Calculated properties

When Mn on Al's site in Ca3Al2N4 (C2/c) is calculated with HSE06 hybrid DFT, the transition level ε(2+/+) measured from the VBM is 0.83 eV, the transition level ε(2+/+) measured down from the CBM is 2.92 eV, the transition level ε(+/0) measured from the VBM is 1.29 eV, the transition level ε(+/0) measured down from the CBM is 2.46 eV, the transition level ε(0/-) measured from the VBM is 1.82 eV and the transition level ε(0/-) measured down from the CBM is 1.93 eV. We ran r2SCAN with HSE06 band edges on N on O's site in AgNb(PO4)2 (C2/m) (site 8j at 0.08 0.26 0.67) (remark: further charges may be stable) and found that its transition level ε(0/-) measured from the VBM is 1.16 eV and its transition level ε(0/-) measured down from the CBM is 1.83 eV.